Calculated properties

1. 5-coordinated surface site of CrF3 (01-12), reaction Cr(hfac)2* + F* + Hhfac(g) → Cr(hfac)3* + HF(g) at a top Cr atom (originally bonded to 5 F), surface area of 1.27 nm² per cell: r²SCAN+rVV10 (remark: not checked against measurements; a state may be metastable; crowded by its periodic images) ligand uptake energy (negative = exothermic) 1.38 eV
2. (10-14) MnCl2, reaction Mn* + PF3(g) → Mn(PF3)* at a top Mn atom (originally bonded to 5 Cl), surface area of 1.58 nm² per cell: HSE06-D3(BJ)//r²SCAN+rVV10 (remark: not checked against measurements) ligand uptake energy (negative = exothermic) -0.45 eV
3. ScF3(100) at its fivefold site, reaction Sc(NMe2)2* + F* + HNMe2(g) → Sc(NMe2)3* + HF(g) at a top Sc atom (originally bonded to 5 F), 1.62 nm² cell: RPBE//r²SCAN+rVV10 (remark: not checked against measurements; a state may be metastable; includes a rearrangement of the surface) ligand uptake energy (negative = exothermic) 1.83 eV
4. (110) MgF2, reaction Mg(OCH3)* + F* + CH3OH(g) → Mg(OCH3)2* + HF(g) at a top Mg atom (originally bonded to 5 F), surface area of 1.58 nm² per cell: HSE06-D3(BJ)//r²SCAN+rVV10 (remark: not checked against measurements; a state may be metastable) ligand uptake energy (negative = exothermic) 0.64 eV
5. chlorinated m-HfO2(-111), Cl areal density 9.2 × 10¹⁴ cm⁻², reaction Hf(tfac)2* + Cl* + Htfac(g) → Hf(tfac)3* + HCl(g) (tfac = trifluoroacetylacetonate) at a top Hf atom (originally bonded to 4 O and 3 Cl), surface area of 1.31 nm² per cell: r²SCAN+rVV10 (remark: not checked against measurements; crowded by its periodic images; includes the strain of a crowded layer; may include a rearrangement of the surface) ligand uptake energy (negative = exothermic) -0.17 eV
6. clean (-111)-oriented slab of monoclinic ZrO2, reaction Zr(OCH3)3* + CH3OH(g) → Zr(OCH3)4* + H* (on O) at a top Zr atom (originally bonded to 6 O), surface area of 1.33 nm² per cell: rev-vdW-DF2//r²SCAN+rVV10 (remark: not checked against measurements; a state may be metastable) ligand uptake energy (negative = exothermic) -0.73 eV
7. (10-14) MgCl2, reaction Mg(SCH3)* + Cl* + CH3SH(g) → Mg(SCH3)2* + HCl(g) at a top Mg atom (originally bonded to 5 Cl), surface area of 1.56 nm² per cell: rev-vdW-DF2//r²SCAN+rVV10 (remark: not checked against measurements) ligand uptake energy (negative = exothermic) 0.65 eV
8. α-AlF3(11-20) slab, reaction Al(C2H5)* + F* + C2H6(g) → Al(C2H5)2* + HF(g) at a top Al atom (originally bonded to 5 F), surface area of 1.39 nm² per cell: r²SCAN+rVV10 (remark: not checked against measurements; a state may be metastable) ligand uptake energy (negative = exothermic) 3.47 eV
9. β-ZrF4(100) + 1 ZrF4 unit, reaction Zr* + F* + H2O(g) → Zr(OH)* + HF(g) at the added Zr atom (originally bonded to 6 F), surface area of 1.54 nm² per cell: RPBE//r²SCAN+rVV10 (remark: not checked against measurements) ligand uptake energy (negative = exothermic) 0.89 eV
10. GaF3(01-12) at its fivefold site, reaction GaH* + F* + H2(g) → GaH2* + HF(g) at a top Ga atom (originally bonded to 5 F), 2.01 nm² cell: r²SCAN+rVV10 (remark: not checked against measurements; a state may be metastable) ligand uptake energy (negative = exothermic) 1.41 eV
11. clean β-Ga2O3(010) surface, reaction GaCl3* + TMEDA(g) → GaCl3(TMEDA)* (TMEDA = tetramethylethylenediamine) at a top Ga atom (originally bonded to 3 O), surface area of 1.37 nm² per cell: HSE06-D3(BJ)//r²SCAN+rVV10 (remark: not checked against measurements; a state may be metastable; the surface is metastable, as it has a lower form) ligand uptake energy (negative = exothermic) -1.46 eV
12. β-ZrF4(100) + 1 ZrF4 unit, reaction Zr(OCH3)2* + F* + Si(CH3)3(OCH3)(g) → Zr(OCH3)3* + SiF(CH3)3(g) at the added Zr atom (originally bonded to 6 F), surface area of 1.54 nm² per cell: rev-vdW-DF2//r²SCAN+rVV10 (remark: not checked against measurements) ligand uptake energy (negative = exothermic) -0.53 eV
13. (111) BaF2, reaction Ba(OCH3)* + F* + Si(CH3)3(OCH3)(g) → Ba(OCH3)2* + SiF(CH3)3(g) at a top Ba atom (originally bonded to 7 F), surface area of 1.48 nm² per cell: r²SCAN+rVV10 (remark: not checked against measurements) ligand uptake energy (negative = exothermic) 0.33 eV
14. fluorinated α-Al2O3(0001), θ(F) = 10.2 nm⁻², reaction AlBr* + F* + SiBr4(g) → AlBr2* + SiFBr3(g) at a top Al atom (originally bonded to 3 F and 3 O), 1.37 nm² supercell with the surface rebuilt: HSE06-D3(BJ)//r²SCAN+rVV10 (remark: not checked against measurements; the surface has many rebuilt forms, and lower ones may exist) ligand uptake energy (negative = exothermic) -0.15 eV
15. LaCl3(10-10), reaction LaI2* + Cl* + HI(g) → LaI3* + HCl(g) at a top La atom (originally bonded to 8 Cl), 1.96 nm² cell: rev-vdW-DF2//r²SCAN+rVV10 (remark: not checked against measurements; a state may be metastable) ligand uptake energy (negative = exothermic) 0.18 eV
16. bare CuO(111) surface, reaction CuCl2* + TMEDA(g) → CuCl2(TMEDA)* (TMEDA = tetramethylethylenediamine) at a top Cu atom (originally bonded to 3 O), surface area of 1.39 nm² per cell: RPBE//r²SCAN+rVV10 (remark: not checked against measurements; a state may be metastable; another spin state is close in energy; its electronic state is in doubt; r2SCAN+rVV10 distorts this crystal's cell) ligand uptake energy (negative = exothermic) -0.22 eV
17. AlN(0001) with 75 % F coverage relative to top-layer Al, reaction Al(OCH3)* + F* + CH3OH(g) → Al(OCH3)2* + HF(g) at a top Al atom (originally bonded to 3 N and 3 F), surface area of 1.33 nm² per cell: RPBE//r²SCAN+rVV10 (remark: not checked against measurements; a state may be metastable; the polar slab has an unscreened field) ligand uptake energy (negative = exothermic) 0.34 eV
18. (111) crystal plane of beta-phase PbF2, as a surface, reaction PbBr* + F* + HBr(g) → PbBr2* + HF(g) at a top Pb atom (originally bonded to 7 F), surface area of 1.35 nm² per cell: ωB97M-V//r²SCAN+rVV10 (remark: not checked against measurements; may include a rearrangement of the surface) ligand uptake energy (negative = exothermic) -0.66 eV
19. glassy HfOF2, reaction Hf(C2H5)* + F* + C2H6(g) → Hf(C2H5)2* + HF(g) at a top Hf atom (originally bonded to 6 F), surface area of 1.39 nm² per cell: RPBE//r²SCAN+rVV10 (remark: not checked against measurements; a state may be metastable; one site of one small amorphous model) ligand uptake energy (negative = exothermic) 3.21 eV
20. YF3(010) with one added YF3 unit, reaction YCl* + F* + HCl(g) → YCl2* + HF(g) at the added Y atom (originally bonded to 6 F), surface area of 1.66 nm² per cell: r²SCAN+rVV10 (remark: not checked against measurements) ligand uptake energy (negative = exothermic) 0.33 eV
21. fluorinated rutile SnO2(110) surface with F coverage of 9.3 nm⁻², reaction Sn(SCH3)2* + F* + CH3SH(g) → Sn(SCH3)3* + HF(g) at a top Sn atom (originally bonded to 5 O and 1 F), surface area of 1.29 nm² per cell: r²SCAN+rVV10 (remark: not checked against measurements; a state may be metastable; sensitive to the slab's thickness) ligand uptake energy (negative = exothermic) -0.42 eV
22. 5-coordinated surface site of FeF3 (01-12), reaction Fe(CH3)2* + F* + CH4(g) → Fe(CH3)3* + HF(g) at a top Fe atom (originally bonded to 5 F), surface area of 1.33 nm² per cell: HSE06-D3(BJ)//r²SCAN+rVV10 (remark: not checked against measurements; a state may be metastable; its electronic state is in doubt) ligand uptake energy (negative = exothermic) 2.12 eV
23. (001) SnF4, reaction Sn* + F* + CH3COOH(g) → Sn(CH3COO)* + HF(g) at a top Sn atom (originally bonded to 6 F), surface area of 1.65 nm² per cell: rev-vdW-DF2//r²SCAN+rVV10 (remark: not checked against measurements) ligand uptake energy (negative = exothermic) -0.33 eV
24. clean (110) facet of rutile-structured TiO2, reaction Ti(acnac)* + Hacnac(g) → Ti(acnac)2* + H* (on O) (acnac = 4-iminopent-2-en-2-olate) at a top Ti atom (originally bonded to 5 O), surface area of 1.15 nm² per cell: HSE06-D3(BJ)//r²SCAN+rVV10 (remark: not checked against measurements; a state may be metastable; crowded by its periodic images; sensitive to the slab's thickness) ligand uptake energy (negative = exothermic) -0.47 eV